## TaNb2Al in P4/mmm, (110) surface, 7.2 Å film
DFT-HSE06 results
theoretical bandgap energy: 0.00 eV

## Au₂PtY in I4̄m2, No. 119, neutral Au vacancy (site 2 of 2), 36-atom cell
DFT-PBEsol results
electronic DOS in a window of about ±0.4 eV centered on the Fermi energy: 0.331 states/eV per atom

## AgBO₂ in C2/c, No. 15, (001) surface plane, 7.6 Å film
DFT-HSE06 results
average distance from each atom to its closest neighbor: 1.578 Å
separation of the film's two opposite outermost atomic planes: 6.882 Å
minimum interatomic distance: 1.289 Å

## Rb4Au2O in C2/m, (010) surface, 6.5 Å film
DFT-r2SCAN results
conduction band minimum below the vacuum level: 1.55 eV

## AuLaS₂ in C2/m, No. 12, Pr dopant on a La site, 1 in 9
PBE0 results
remark: 4f levels left out
theoretical widest band gap in the vicinity of the Fermi level: 3.174 eV
theoretical gap between the highest occupied and lowest unoccupied levels: 3.174 eV

## ordered Mg₀.₅Zn₀.₅LaSn in Immm, No. 71
r2SCAN+SOC results
cell volume per atom: 27.6 Å^3/atom

## MoRh3Al2 in P4/mmm
r2SCAN-L results
remark: doubtful: it includes the strain energy of another functional's geometry
formation energy per atom: -0.74 eV per atom

## Cl₆SnZr in R3̄, No. 148, Cu dopant on a Sn site, 1 in 4
DFT-r2SCAN results
total magnetic moment per cell: 1 Bohr magnetons
maximum local spin moment: 0.576 Bohr magnetons

## ordered Cd₀.₇₅Hg₀.₂₅Se in Pm, No. 6, neutral Hg vacancy, 32-atom cell
DFT-r2SCAN results
average outward displacement of the defect's nearest neighbors: -0.182 Å
largest displacement of a host atom: 0.201 Å

## H₄PtSr in Immm, No. 71, (001) surface plane, 3.5 Å film
vdW-DF3-opt1 results
ionization potential (IP): 5.99 eV

## Ag₂CaGeSi in I4mm, No. 107, neutral Si vacancy, 25-atom cell, from the pure elements
r2SCAN+SOC results
formation enthalpy: 1.17 eV

## MoNbTa₂W₆ in Amm2, No. 38
DFT-PBEsol results
polycrystalline longitudinal sound velocity: 5.115 km/s
isotropic aggregate V_S: 2.695 km/s
Θ_D (elastic): 355.1 K

## Al₆CoGa₂ in P6̄2m, No. 189, (101̄0) surface plane, 5.9 Å film
DFT-HSE06 results
theoretical bandgap energy: 0.00 eV

## KAuO2 in Cmcm, neutral Li interstitial, 48-atom cell, from the pure elements
DFT-r2SCAN results
formation enthalpy: -0.74 eV

## LuPo in Fm3̄m, No. 225
vdW-DF2 results
electronic DOS in a window of about ±0.4 eV centered on the Fermi energy: 0.777 states/eV per atom

## A15 GeMo₃ in Pm3̄n, No. 223, Mg dopant on a Ge site, 1 in 8
DFT-HSE06 results
electronic DOS in a window of about ±0.4 eV centered on the Fermi energy: 0.400 states/eV per atom

## Zr3Sn in Cmcm, (001) surface, 5.1 Å film
DFT-r2SCAN results
average distance from each atom to its closest neighbor: 2.959 Å
separation of the film's two opposite outermost atomic planes: 3.090 Å
minimum interatomic distance: 2.908 Å

## BaGeIn in P3m1, No. 156, (112̄0) surface plane, 11.4 Å film
DFT-PBEsol results
electronic DOS in a window of about ±0.2 eV centered on the Fermi energy: 0.521 states/eV per atom

## Sr4PSbICl in P2/m
DFT-HSE06 results
formation energy per atom: -1.60 eV per atom

## Co3Pt5 in Cmmm, neutral Pt vacancy (site 3 of 3), 32-atom cell
DFT-r2SCAN results
average outward displacement of the defect's nearest neighbors: -0.048 Å
largest displacement of a host atom: 0.068 Å

## Ca₂MnP₃Pd₇ in I4̄m2, No. 119, neutral Pd vacancy (site 1 of 4), 26-atom cell
DFT-r2SCAN results
electronic DOS in a window of about ±0.4 eV centered on the Fermi energy: 0.408 states/eV per atom
spin polarization ratio near the Fermi energy: 2.85 %
total magnetic moment per cell: 9.301 Bohr magnetons
maximum local spin moment: 4.242 Bohr magnetons

## LaO₃Y in P6̄m2, No. 187
DD-RSH-CAM results
theoretical widest band gap in the vicinity of the Fermi level: 4.817 eV
theoretical gap between the highest occupied and lowest unoccupied levels: 4.817 eV

## Ca₂CuGe₃Zn₄ in C222, No. 21, Ga dopant on a Ge site (4-fold site), 1 in 9
DFT-r2SCAN results
electronic DOS in a window of about ±0.4 eV centered on the Fermi energy: 0.268 states/eV per atom

## SmZn2Al2 in I4/mmm
DFT-PBEsol results
remark: not the ground state
formation energy per atom: -0.38 eV per atom

## Al₃Ru₂ in I4/mmm, No. 139, Pt dopant on an Al site (next to 6 Al and 8 Ru), 16.7% Pt
DFT-r2SCAN results
cell length a: 3.094 Å
lattice constant c: 14.44 Å
mean dopant–neighbour distance over the 14 closest atoms: 2.828 Å
lattice volume change on a per-atom basis: 2.224 %

## CdHg₅Te₆ in P3m1, No. 156, neutral Te vacancy (site 5 of 6), 36-atom cell, from the pure elements
OFR2 results
remark: doubtful: it includes the strain energy of another functional's geometry
formation enthalpy: 1.57 eV

## AuBiCs₂ in Cmcm, No. 63, Sb dopant on a Bi site, 1 in 8
DFT (LDA) results
theoretical widest band gap in the vicinity of the Fermi level: 0.701 eV
theoretical gap between the highest occupied and lowest unoccupied levels: 0.701 eV

## La₂N₂Pt in Fmmm, No. 69
DFT-PBEsol results
bulk modulus: 131 GPa

## CrCuNi₁₄ in P4/mmm, No. 123, neutral Ni vacancy (site 5 of 5), 32-atom cell, from the pure elements
DFT-r2SCAN results
formation enthalpy: 1.63 eV

## HfRh₆Sn in P4/mmm, No. 123, Bi dopant on a Sn site, 1 in 4
BEEF-vdW results
electronic DOS in a window of about ±0.4 eV centered on the Fermi energy: 0.881 states/eV per atom

## La2Zn3Ga2 in C2/m
optB86b-vdW results
remark: doubtful: it includes the strain energy of another functional's geometry
formation energy per atom: -0.48 eV per atom

## Bi₂S₄Sb₄Te₅ in Cm, No. 8, 2D sheet, 1 layer
rVV10 results
ionization potential (IP): 5.40 eV